Within r²SCAN + SOC, Rb2YBiTe4 (space group P2/m) is found to have a valence spin splitting of 0.00 meV, a valence spin splitting coefficient α of 0.00 eV Å, a conduction spin splitting of 0.00 meV and a conduction spin splitting coefficient α of 0.00 eV Å.

C32H32Br2N4Pd (space group P-1, #2) was studied in r²SCAN + SOC, where its valence spin splitting equals 0.00 meV, its valence spin splitting coefficient α equals 0.00 eV Å, its conduction spin splitting equals 0.00 meV and its conduction spin splitting coefficient α equals 0.00 eV Å.

Within r²SCAN + SOC, C13H18N8 (space group P-1, #2) is found to have a valence spin splitting of 0.00 meV, a valence spin splitting coefficient α of 0.00 eV Å, a conduction spin splitting of 0.00 meV and a conduction spin splitting coefficient α of 0.00 eV Å.

HgK2SiS4 (space group C2, #5) was studied in r²SCAN + SOC, where its valence spin splitting equals 7 meV, its valence spin splitting coefficient α equals 0.11 eV Å and its conduction spin splitting equals 0.00 meV.

Within r²SCAN + SOC, tetragonal As2O5 is found to have a valence spin splitting of 0.00 meV and a conduction spin splitting of 0.00 meV.

Within r²SCAN + SOC, HgO (space group P3221) is found to have a valence spin splitting of 67 meV and a conduction spin splitting of 20 meV.

87R-SiC (space group R3m, #160) was studied in r²SCAN + SOC, where its valence spin splitting equals 0.00 meV and its conduction spin splitting equals 0.00 meV.

GeSeS (space group Pmm2, #25) was studied in r²SCAN + SOC, where its valence spin splitting equals 2 meV, its valence spin splitting coefficient α equals 0.08 eV Å, its conduction spin splitting equals 1 meV and its conduction spin splitting coefficient α equals 0.09 eV Å.